Computed values

| crystal | space group | method | result |
|---|---|---|---|
| Sr3TaP3O | No. 62 | r2SCAN+rVV10 | dE_g/dP -20.2 meV/GPa; calculated dE_g/d ln V 1.08 eV; calculated hydrostatic deformation potential of the lowest direct gap (dE/d ln V) 1.18 eV; modulus of hydrostatic compression 53.4 GPa |
| C8H10Li4O13 | No. 20 | r2SCAN+rVV10 | dE_g/dP -106 meV/GPa; calculated dE_g/d ln V 3.21 eV; modulus of hydrostatic compression 30.3 GPa |
| C8H20I4N2Pb | No. 14 | r2SCAN+rVV10 | dE_g/dP -52.6 meV/GPa; calculated dE_g/d ln V 0.58 eV; calculated hydrostatic deformation potential of the lowest direct gap (dE/d ln V) 0.57 eV; modulus of hydrostatic compression 11.0 GPa |
| copper(II) chromate | No. 74 | r2SCAN+rVV10 | dE_g/dP -125 meV/GPa; calculated dE_g/d ln V 6.31 eV; calculated hydrostatic deformation potential of the lowest direct gap (dE/d ln V) 5.59 eV; volume scaling exponent of the magnetic moment -0.03; modulus of hydrostatic compression 50.4 GPa |
| Ca3Mn(SO4)2(OH)6·3H2O | No. 194 | r2SCAN+U | dE_g/dP 67.3 meV/GPa; calculated dE_g/d ln V -3.73 eV; calculated hydrostatic deformation potential of the lowest direct gap (dE/d ln V) -3.79 eV; volume scaling exponent of the magnetic moment 0.13; modulus of hydrostatic compression 55.4 GPa |
| Cu2MgSiSe3S | Cm | r²SCAN | dE_g/dP 70.4 meV/GPa; calculated dE_g/d ln V -4.91 eV; calculated hydrostatic deformation potential of the lowest direct gap (dE/d ln V) -4.91 eV; modulus of hydrostatic compression 69.7 GPa |
| Ba4InSbO8 | Cmmm | r²SCAN | dE_g/dP 60.4 meV/GPa; calculated dE_g/d ln V -6.32 eV; calculated hydrostatic deformation potential of the lowest direct gap (dE/d ln V) -6.85 eV; modulus of hydrostatic compression 105 GPa |
| bismuth manganese oxynitrate | No. 149 | r2SCAN+U+rVV10 | dE_g/dP -9.7 meV/GPa; calculated dE_g/d ln V 0.91 eV; calculated hydrostatic deformation potential of the lowest direct gap (dE/d ln V) 0.91 eV; volume scaling exponent of the magnetic moment 0.24; modulus of hydrostatic compression 93.5 GPa |